Calculated properties

formula & space group & case & functional & remark & result \\
\hline
InGaZnO4 (R3m) with Sb on 11.1% of the In sites (1.4×10²¹ cm⁻³) & - & crystal with Ga and Zn in separate layers, periodic array of neutral dopants, at the undoped r2SCAN lattice, no spin-orbit coupling & DFT (r2SCAN) & not checked against measurements; one dopant per cell can't show mixed charge states & number of delocalized host-band carriers per dopant atom 0.00 \\
amorphous InGaZnO$_4$ & - & Zn atom (bonded to 4 O; 3.44 Å from the defect) at interstitial H (charge -1; as H on metal; nearest metals In at 1.8 Å, In at 1.9 Å, Ga at 3.1 Å, Ga at 3.2 Å and Zn at 3.4 Å) & DFT (r2SCAN) & such values missed their lab check; a learned potential made the glass; usually not the lowest form at this charge; includes a lasting rearrangement of the glass; the sign means little, as η is near 1 & ⁶⁷Zn quadrupolar coupling constant C_Q 25.5 MHz; electric-field-gradient (EFG) asymmetry η 0.97 \\
α-cristobalite SiO$_2$(101) surface with 4.9 single silanols/nm² & - & etch step (*O)3SiH + HF(g) + H2O(g) → (*O)3SiF + H2(g) + H2O(g) (HF replacing H, with H2O as the proton's relay), 1.63 nm² surface cell & r²SCAN+rVV10 & - & vacuum-referenced highest occupied eigenvalue of the slab prior to the step -8.08 eV; E$_{LUMO}$ (slab, before reaction, vs. vacuum) -1.38 eV; out-of-plane dipole change per cell at the transition state (relative to the surface before reaction, positive outwards) 0.13 e Å \\
Rh(111) with subsurface interstitial B & - & B: 1.8 at./nm², strongest-binding site 2.15–4.3 Å deep & r²SCAN+rVV10 on rescaled rev-vdW-DF2 geometries & the same calculation in rev-vdW-DF2 missed its lab check on pure metals; the slab may have a lower magnetic state & incorporation energy of B with μ_B = E(BH$_3$) − 3/2 E(H$_2$) (gas-phase molecules, negative when exothermic) -1.16 eV; ΔE relative to on-surface B 0.20 eV \\
the reaction CH3OH* → CH3O* + H* on Mo(110) precovered with 7.1 F per nm² & - & 1.12 nm² cell & harmonic transition-state theory on rev-vdW-DF2 & this method missed its lab check on clean surfaces' barriers; the barrier may be too high, as the path starts above the reactants' lowest state; the layer rearranges into a higher form than its reference, and a lower one may exist & log10 k$_{fwd}$ (s⁻¹) at 200 °C 9.0; log10 k$_{fwd}$ (s⁻¹) at 300 °C 9.8; log10 k$_{fwd}$ (s⁻¹) at 400 °C 10.4; lg(k$_{rev}$/s⁻¹) at 300 °C, site-normalised, unit coverages -0.9 \\
bare Ru(0001) & - & reaction [C2H3O2]* + Ru(chd)(CO)3 → [C2H3O2]Ru(chd)(CO)2* + CO (Ru(chd)(CO)3 = tricarbonyl(1,3-cyclohexadiene)ruthenium) at a full inhibitor layer of acetic acid (bound by AcOH → C2H3O2* + ½ H2; 7.6 per nm²), 1.57 nm² cell, gas at 10 Pa & transition-state theory on rev-vdW-DF2//r²SCAN+rVV10 & not checked against measurements; an unconfirmed saddle; with estimated vibrations & log10 of the net rate per site in s⁻¹ at 150 °C, ignoring competing reactions -27.2; log10 of the net rate per site in s⁻¹ at 250 °C, ignoring competing reactions -22.8; log10 of the net rate per site in s⁻¹ at 350 °C, ignoring competing reactions -19.8 \\
bare Co(0001) substrate & - & ordered monolayer of the phosphonic acid C11H25O3P (R-PO(OH)2 → RPO3H* + ½ H2, R = undecyl), areal density 3.81 nm⁻², 1-molecule supercell & optB88-vdW on rev-vdW-DF2 geometries & not checked against measurements & monolayer formation energy per molecule from the uncoated substrate and the vapor (negative values favorable) -2.96 eV \\
electron-impact cracking of TaCl$_2$Br$_3$ gas to TaClBr$_3$⁺ + Cl + 2e⁻ & - & - & r²SCAN-D4//ωB97X-D3(BJ) & not checked against measurements & thermochemical onset at 0 K 10.52 eV \\
freestanding (100)-oriented rutile TiO$_2$ (P42/mnm) film 6 cation layers thick & - & 2 by 2 cell, each surface having taken up 5 H$_2$O for every 54 Å² & r²SCAN+rVV10 & not checked against measurements & mean d(M–O_2c) at the surface 1.88 Å; average Bader charge of 2-fold coordinated surface O -1.14 e; mean d(M–O_3c) at the surface 1.97 Å; average Bader charge of 3-fold coordinated surface O -1.20 e; avg. Bader charge of surface H$_2$O (no cation bonds) 0.02 e; ⟨M–H$_2$O⟩ bond length for surface H$_2$O on 1 metal center 2.21 Å \\
bixbyite indium oxide & Ia-3 & Ir$_\text{In}$ center, most favourable atomic arrangement for each defect charge & hybrid DFT (HSE06) & the supercell may bias an open shell's anisotropy; not checked against measurements & minimum dE_f/dε over defect orientations for biaxial tensile strain in the (001) plane, q = +2, E$_F$ at the VBM 9 meV/%; upper bound over defect orientations of the formation energy change per unit tensile biaxial strain in the (001) plane, charge +2, Fermi level at VBM 51 meV/%; strain sensitivity of the defect formation energy under [110] uniaxial tensile stress, signed minimum over orientations (q = +2, Fermi level at VBM) -7 meV/%; max ∂E$_{form}$/∂ε for [110] uniaxial stress, tension positive, maximum taken over orientations, charge state q = +2, ε$_F$ = VBM 37 meV/% \\
TiN(111) with a complete O monolayer at the would-be N positions and 1/3 ML of H bound to O & - & surface Ti atom (bonded to 3 O, and to 2 F of the adsorbate; 1.0 Å above the adsorbate-free surface's top heavy atom) beside reacted SF6 (split into F4S (with no bond to the surface) and 2 × F (on Ti)), surface concentration Γ = 1.08 nm⁻² & RPBE ΔSCF on r²SCAN+rVV10 geometries & its lab check passed, but had no case like this; an idealized termination; other products may be lower & titanium 2p3/2 core-electron binding energy shift (ΔCEBE) from the same level in the substrate 1.60 eV \\
the reaction CHCCCHC* → CHCC* + CHC* on Si-terminated C49-TiSi2(021) (axes a < c < b) & - & - & optB88-vdW//rev-vdW-DF2 & not checked against measurements; the surface itself rearranges & ΔE of reaction with adsorbates at infinite separation 0.17 eV \\
Al(CH$_3$CH(CH$_2$)CH$_3$)Cl$_2$* → Al(CH$_3$CH(CH$_2$)CH$_3$)Cl* + Cl* on the Al-terminated RuAl(100) surface & - & - & rev-vdW-DF2 & this method puts whole depositions too far uphill & ΔE of reaction with adsorbates at infinite separation 0.50 eV \\
cleavage of hydrogen from surface-bound C$_2$H$_2$, with CHC and H both staying adsorbed, on NbSi$_2$(10-12) terminated by silicon & - & - & optB88-vdW//rev-vdW-DF2 & the same calculation in rev-vdW-DF2 missed its lab check & activation energy (E$_a$) relative to the adsorbed reactant state 0.97 eV; transition-state energy relative to the gas-phase reactant -1.63 eV \\
gaseous Si(iPr)F3⁻ & - & doublet, anion of: trifluoro(isopropyl)silane & ωB97X-D3(BJ) & the ion is at best metastable & ZPVE 2.751 eV \\
perovskite SrTiO3 with 2 Sn for Ti in 8 formula units & - & one quasi-random cell, stress-free, space group Cc, pseudocubic axes a ≤ b ≤ c, single domain at 0 K and fixed strain & DFT (PBEsol) & the same calculation in r2SCAN+rVV10 missed its lab check; a very soft mode makes the permittivity uncertain along one axis; functionals disagree over twofold along one direction; the cell is polar, so this may be a frozen ferroelectric's response; omits the quantum motion that keeps real SrTiO3 non-polar & average total (electronic + ionic) dielectric constant 247; static relative permittivity along the a axis 63.6; static ε$_r$ along b 339; static relative permittivity along the c axis 339 \\